We ran PBE on the (112̄0) surface plane of CoPtSi₄ in R3̄m, no. 166 (5.8 Å film) (remark: doubtful: it includes the strain energy of another functional's geometry) and found that its E_surf is 1.39 J/m^2.

We ran PBEsol on the (10-11) surface of PtTe in R-3m (6.8 Å film) and found that its E_surf is 0.67 J/m^2.